Q: What does binary-encounter-Bethe (BEB) theory on G0W0 levels//ωB97X-D3(BJ) give for gaseous AlMe(AsH3) (name: (arsine)(methyl)aluminium) (remark: not checked against measurements)?
A: The peak position of the electron-impact ionization cross section is 55 eV.

Q: What does binary-encounter-Bethe (BEB) theory on G0W0 levels//ωB97X-D3(BJ) give for gaseous GeCl2I2 (name: dichlorodiiodogermane) (remark: not checked against measurements)?
A: The peak position of the electron-impact ionization cross section is 60 eV.